formula & symmetry & system & theory & remark & result \\
\hline
amorphous oxide with a metal composition of In:Ga:Zn = 4:1:1 & - & O atom (bonded to 2 In and 1 Ga; 3.47 Å from the defect) at an O vacancy (charge 0; the missing O was bonded to 2 In and 1 Ga; nearest metals In at 1.6 Å, In at 1.8 Å, Ga at 2.8 Å, In at 3.2 Å and In at 3.9 Å) & r²SCAN & not checked against measurements; a learned potential made the glass; includes a lasting rearrangement of the glass; with the core hole its sign may differ & initial-state chemical shift of the O 1s binding energy from its mean in the defect-free film -0.30 eV; O 1s binding energy shift in the initial-state approximation, relative to the same atom without the defect -0.35 eV \\
bare TiN(100) & - & MoOCl4 adsorbed on a full inhibitor layer of pyridine (bound by pyridine → C5H4N* + ½ H2; 4.5 per nm²), 1.78 nm² cell & r²SCAN+rVV10 & not checked against measurements; the adsorbed precursor is ionized, so this holds only at about one per cell & energy change on adsorption of the intact molecule (negative if bound) -2.77 eV \\
beta-Ga$_{2}$O$_{3}$ & C2/m & P$_\text{O}$, charge +2, spin 1/2, on the O site with 3 Ga at a mean 1.91 Å, about C1 symmetry, nucleus: Ga with 3 O at 1.80 to 1.85 Å and 1 P at 2.24 Å, 2.24 Å from the atom with the most spin & r²SCAN on HSE06 geometries & this charge is never the stable one; the isotropic part lacks core polarization; in a test radical the isotropic part was over 25% off the all-electron value & gallium-69 contact hyperfine constant -45.4 MHz; b(⁶⁹Ga) (axial hf term, A∥ = a + 2b) 2.82 MHz \\
glassy ZnSnO$_{3}$ & - & - & r²SCAN on r²SCAN+rVV10 cells & a learned potential made the glass & calculated band gap including tail states 1.27 eV \\